Computed values

## TiNb$_{4}$Mo$_{5}$ (P4/mmm), (101) face, slab thickness = 12.5 Å
HSE06 results
remark: doubtful: it includes the strain energy of another functional's geometry
γ$_{surf}$: 2.9 J m⁻²